Simulation summary

| Formula | Symmetry | System | Functional | Remark | Calculated band gap [eV] | measured |
|---|---|---|---|---|---|---|
| In$_6$NiRh$_5$ | P2/m, no. 10 | - | HSE06 hybrid DFT | - | 0.00 | - |
| GaLa$_2$Si$_5$ | Amm2, no. 38 | - | DFT (PBEsol) | - | 0.00 | - |
| Ba2CuZn | R3m | - | r2SCAN meta-GGA | - | 0.00 | - |
| Sc8Ir2CuAu3In2 | Pm | - | r2SCAN meta-GGA | - | 0.00 | - |
| VTaB$_3$(001) | Cmcm, no. 63 | d$_{slab}$ = 9.1 Å | DFT (PBEsol) | - | 0.00 | - |
| cotunnite-type MnF2 | Pnma | (001) surface, 6.9 Å film | HSEsol | not the ground state; doubtful: the cells may differ in a second way, such as a distortion that only some of them made, so their differences needn't come from the stated change | 4.36 | bulk MnF2 (rutile, P42/mnm): band gap 9.0 eV |
| Zr$_2$N$_2$O(101) | I4/mmm, no. 139 | d$_{slab}$ = 7.5 Å | DFT (PBEsol) | - | 2.21 | - |
| Ba2HgPSb | P21/m | (100) surface, 7.6 Å film | HISS+SOC | - | 1.04 | - |
| MgPdAuZn | F-43m | (110) surface, 11.1 Å film | HSE06 hybrid DFT | - | 0.00 | - |
| Au$_2$MgCa | R$\bar{3}$m, no. 166 | - | HSE06 hybrid DFT | - | 0.00 | - |
| NbTi(110) | I4/mmm, no. 139 | d$_{slab}$ = 11.4 Å | vdW-DF2 | - | 0.00 | - |
| AlFe$_2$ | - | (0001) thin film, parent-cubic {111} orientation, thickness of about 10 Å, with replacement of the outermost iron by chromium | HSE06 hybrid DFT | - | 0.00 | - |
| ZnBa$_2$NAs(010) | P2$_1$/m, no. 11 | d$_{slab}$ = 6.2 Å | HISS | - | 0.87 | - |
| Ti$_2$ScCa$_3$O$_9$ | P$\bar{3}$m1, no. 164 | - | HSE06 hybrid DFT | - | 0.00 | - |
| V$_4$N$_2$PAs(11$\bar{2}$0) | P$\bar{6}$m2, no. 187 | d$_{slab}$ = 4.5 Å | optB88-vdW | - | 0.00 | - |
| AlGaSe$_3$ | Cmc2$_1$, no. 36 | freestanding sheet, 2-layer stack | HISS+SOC | - | 3.14 | - |
| In3AlGaP5 | Pm | - | PBE0-1/3 | - | 2.96 | - |
| CoPt3Ni3 | - | (010) film, about 7 Å thick (on the ordered crystal's own axes), with Au for the outermost Pt | HSE06 hybrid DFT | - | 0.00 | - |
| ordered Pt$_3$Si$_{0.75}$Ge$_{0.25}$ | Cm, no. 8 | - | r2SCAN meta-GGA | - | 0.00 | - |
| VTi$_2$Si$_2$(100) | P4/mbm, no. 127 | d$_{slab}$ = 12.9 Å | r2SCAN meta-GGA | - | 0.00 | - |
| K4CdP2 | R-3m | - | r2SCAN+D3(BJ) | - | 1.17 | - |
| lanthanum(III) sulfide | R$\bar{3}$c, no. 167 | - | HSE06 hybrid DFT | - | 3.63 | La2S3 (phase not stated): band gap 2.7 eV |
| PtPd$_3$Ge$_2$(001) | C2/c, no. 15 | d$_{slab}$ = 5.7 Å | HSE06 hybrid DFT | - | 0.00 | - |
| CaAu3Sn3 | P21/m | - | r2SCAN meta-GGA | - | 0.00 | - |
| WSi | - | (101) film, about 11 Å thick, with Ge for the outermost Si | HSE06 hybrid DFT | - | 0.00 | - |
| NiCaAsN(100) | P4/nmm, no. 129 | d$_{slab}$ = 3.7 Å | r2SCAN meta-GGA | doubtful: the gap is so narrow that the bands may be crossed or inverted | 0.11 | - |
| Ti2Al5 | C2/m | - | PBEsol+DMFT | - | 0.00 | - |
| RuTaHf$_2$ | P4/mmm, no. 123 | - | PBEsol+DMFT | - | 0.00 | - |
| Sr$_2$Ba$_2$PBr$_5$ | Immm, no. 71 | - | HSE06 hybrid DFT | - | 2.71 | - |
| ordered Zn$_{0.375}$Cd$_{0.625}$Se$_{0.125}$Te$_{0.875}$ | Pmm2, no. 25 | - | HSE06 hybrid DFT | - | 1.56 | - |
| Al$_4$RuCo$_5$WTi | Pmmm, no. 47 | - | PBEsol+DMFT | - | 0.00 | - |
| Pd$_2$Co$_5$Fe(11$\bar{2}$0) | P3m1, no. 156 | d$_{slab}$ = 6.4 Å | HSE06 hybrid DFT | - | 0.00 | - |